DFT results

Ge2Sb2Te3S2 [Cm]
functional: r2SCAN meta-GGA
formation energy: -0.1 eV atom⁻¹

Hg$_{6}$S$_{5}$Se [C222, #21], lattice parameters set to Cd$_{6}$S$_{5}$Se values
functional: HSE06 hybrid DFT
computed band gap: 0.3 eV

Sc$_{3}$Pd$_{2}$Cu [P$\bar{3}$m1, #164]
functional: DFT (PBEsol)
C33: 180.7 GPa
C44: 35.41 GPa
VRH Poisson's ratio: 0.347
isotropic aggregate V$_{P}$: 5.029 km s⁻¹
polycrystalline transverse sound velocity: 2.432 km s⁻¹
Debye temperature from elastic wave velocities: 315.4 K

Ir$_{2}$Pd$_{2}$CoNi$_{3}$Si$_{4}$ [Amm2, #38]
functional: DFT (PBEsol)
formation energy: -0.6 eV atom⁻¹